Computed values

- O vacancy near the SiO2/Al0.25Ga0.75N interface, polar faces of Al0.25Ga0.75N, 1.0 Å into amorphous SiO2 from interface 1 (metal-polar Al0.25Ga0.75N(0001)/SiO2): HISS (remark: one site in one model; shallow levels aren't counted; includes a wider rearrangement of the stack) thermodynamically stable charge state for E_F at the Al0.25Ga0.75N valence band maximum 2 e, charge state with the lowest formation energy for E_F at the CBM of Al0.25Ga0.75N -2 e
- N(Si)2 dangling-bond defect near the interfaces of Si3N4 with the polar faces of Al0.25Ga0.75N, Al0.25Ga0.75N(000-1)/a-Si3N4, N face, interface 2, distance 4.6 Å into a-Si3N4: DFT-r2SCAN (remark: one site in one model; shallow levels aren't counted) thermodynamically stable charge state for E_F at the Al0.25Ga0.75N valence band maximum 0.00 e, charge state with the lowest formation energy for E_F at the CBM of Al0.25Ga0.75N -1 e